First-principles data

At the r²SCAN level, a complex of a silicon-on-carbon antisite defect and a silicon-on-carbon antisite defect in 4H-silicon carbide (4H structure, charge state +2, at the carbon site coordinated by 4 silicon atoms at 1.88 to 1.90 Å) (remark: such values missed their lab check; the frozen core may make Si's shifts 10 to 20% too large) shows a Si 2p binding-energy shift from the defect-free crystal in the initial-state approximation (average of 2 atoms 1.3 Å from the defect center) of -0.48 eV, a Si 2p binding energy shift relative to defect-free bulk in the initial-state approximation (single atom 1.8 Å from the defect centre) of 0.92 eV, a Si 2p binding-energy shift from the defect-free crystal in the initial-state approximation (average of 4 atoms 2.6 Å from the defect center) of 0.34 eV, a Si 2p binding energy shift relative to defect-free bulk in the initial-state approximation (single atom 3.3 Å from the defect centre) of 0.87 eV and a Si 2p binding-energy shift from the defect-free crystal in the initial-state approximation (average of 2 atoms 3.5 Å from the defect center) of 1.02 eV.
At the r²SCAN level, a complex of substitutional sulfur and a nickel interstitial defect in silicon (in the q = +2 charge state) (remark: such values missed their lab check; one k-point can split like atoms by about 0.3 eV; the frozen core may make Si's shifts 10 to 20% too large) shows a Si 2p binding energy shift relative to defect-free bulk in the initial-state approximation (single atom 4.6 Å from the defect centre) of 0.57 eV.